The reaction N-H* + Co(iPr-amd)2 → N-Co(iPr-amd)* + HiPr-amd (Co(iPr-amd)2 = bis(N,N'-diisopropylacetamidinato)cobalt) on amorphous Si<sub>3</sub>N<sub>4</sub> with 4.3×10¹⁴ cm⁻² NH<sub>2</sub> and 4.3×10¹⁴ cm⁻² NH (2.33 nm² surface unit cell) was studied in r2SCAN+rVV10 (remark: one patch of a glass that a learned potential made; the slab has a lower form), where its d<sub>TS</sub>(H–N) of the bond formed in the reaction equals 1.33 angstrom, its d<sub>TS</sub>(Co–N) of the bond formed in the reaction equals 2.00 angstrom, its N–H separation at the saddle point for the bond that breaks equals 1.30 angstrom, its shorter of the two scissile cobalt–nitrogen bond distances at the transition state equals 2.01 angstrom, its cobalt–nitrogen distance in the transition state for the longer of the two such bonds broken in the reaction equals 2.93 angstrom and its lower bound on the imaginary frequency of the transition state equals 1154 cm⁻¹.

The reaction N-H* + Hf(NMe2)4 → N-Hf(NMe2)3* + HNMe2 (Hf(NMe2)4 = tetrakis(dimethylamido)hafnium) on θ-TaN(0001) with a complete NH layer occupying the sites of the next N layer (0.89 nm² surface unit cell) was studied in r2SCAN+rVV10 (remark: crowded by its periodic images; its electronic state is in doubt), where its d<sub>TS</sub>(H–N) of the bond formed in the reaction equals 1.45 angstrom, its d<sub>TS</sub>(Hf–N) of the bond formed in the reaction equals 2.62 angstrom, its N–H separation at the saddle point for the bond that breaks equals 1.18 angstrom, its Hf–N separation at the saddle point for the bond that breaks equals 2.33 angstrom, its lower bound on the imaginary frequency of the transition state equals 579 cm⁻¹ and its zero-point correction to the activation energy measured from the separated reactants equals -0.01 eV.